crystal & case & method & remark & ⁵⁷Fe Fermi contact coupling [MHz] & ⁵⁷Fe dipolar hyperfine parameter A$_{dip}$ (A∥ = A$_{iso}$ + 2A_dip) [MHz] \\
\hline
wurtzite gallium mononitride & complex of Ga-site Fe and N-site P (FeGa–PN), charge -1, spin 2, about Cs symmetry, nucleus: Fe with 3 N at 1.99 to 2.07 Å and 1 P at 2.25 Å, part of the defect and with the most spin & DD-PBE0 on HSE06 geometries & transition-metal guests' couplings missed their lab check; the orbital term is left out, and may be large & -11.5 & 5.43 \\
beta-gallium sesquioxide & complex of Ga-site Fe and Ga-site In (FeGa–InGa), charge +1, spin 2, on the Ga site with 6 O at a mean 2.00 Å and the Ga site with 6 O at a mean 2.00 Å, about C1 symmetry, nucleus: Fe with 6 O at 1.82 to 2.10 Å, part of the defect and with the most spin & DD-PBE0 on HSE06 geometries & transition-metal guests' couplings missed their lab check; the ground state is unsure; the orbital term is left out, and may be large & -17.3 & 3.12 \\
zinc blende SiGe & Si-site Fe (FeSi), an ordered alloy, charge -2, spin 2, about Td symmetry, nucleus: Fe with 4 Ge at 2.43 Å, part of the defect and with the most spin & PBEsol on HSE06 geometries & transition-metal guests' couplings missed their lab check; a mean over unlike nuclei or directions; the orbital term is left out, and may be large & -4.27 & 0.00 \\